DFT results

| compound | system | theory | remark | shortest axis of the pseudocubic unit cell [angstrom] | intermediate axis length of the pseudocubic unit cell [angstrom] | largest pseudocubic lattice parameter [angstrom] |
|---|---|---|---|---|---|---|
| antipolar Pbca ZrO2 co-doped with 12.5% Gd and 6.25% Ce on the cation sublattice and charge-compensated by 3.12% vacancies on the O sublattice | stress-free, one quasi-random Zr26Gd4Ce2O62 cell | r2SCAN+rVV10 | not checked against measurements; the antipolar phase is strongly distorted | 5.126 | 5.180 | 5.262 |
| Ge-substituted Pbca Hf0.5Zr0.5O2 (antipolar orthorhombic), Ge/(all cations) = 6.25% | stress-free, one quasi-random Hf15Zr15Ge2O64 cell | r2SCAN+rVV10 | not checked against measurements | 5.005 | 5.051 | 5.209 |
| Lu-doped, O-deficient tetragonal ZrO2 (P42/nmc) with Lu on 6.25% of cation sites and compensating vacancies on 1.56% of O sites | clamped to the polar phase's (111) plane at 0% biaxial strain, in its own lowest orientation, one quasi-random Zr30Lu2O63 cell | r2SCAN+rVV10 | not checked against measurements | 5.089 | 5.098 | 5.197 |
| monoclinic (P21/c) ZrO2 with N on 3.12% of the anion sites and F on 3.12% of the anion sites | stress-free, Zr32O60N2F2 cell | DFT-PBEsol | not checked against measurements | 5.145 | 5.207 | 5.307 |
| Nb-doped m-ZrO2 (space group P21/c), 12.5% Nb and 3.12% charge-compensating vacancies on the cation sites | stress-free, one quasi-random Zr27Nb4O64 cell | DFT (LDA) | not checked against measurements | 5.062 | 5.168 | 5.212 |
| monoclinic (P21/c) HfO2 | clamped to the polar phase's (011) plane at -3% biaxial strain, in its own lowest orientation | r2SCAN+rVV10 | not checked against measurements | 5.074 | 5.135 | 5.369 |
| P21/c-phase Hf0.5Zr0.5O2 doped with yttrium (6.25% of cations), with oxygen vacancies on 1.56% of oxygen sites for charge compensation and on another 3.12% without compensation | stress-free, one quasi-random Hf15Zr15Y2O61 cell | DFT-HSE06 | not checked against measurements; only r2SCAN+rVV10 found the lowest electronic state | 5.163 | 5.191 | 5.325 |
| polar orthorhombic Hf0.5Zr0.5O2 (space group 29) with cation-site Ca at 3.12% and compensating O vacancies on 1.56% of the O sublattice | clamped to the polar phase's (001) plane at +2% biaxial strain, in its own lowest orientation, one quasi-random Zr16Hf15CaO63 cell | DFT-PBEsol | not checked against measurements | 4.980 | 5.140 | 5.350 |